Calculations on MnGe2Se4 in R-3m with DFT-HSE06 yield a calculated band gap of 0.00 eV. Calculations on spinel ZnIn2O4 in Fd-3m, no. 227 with an optimally tuned hybrid with spin-orbit coupling yield a calculated band gap of 3.50 eV.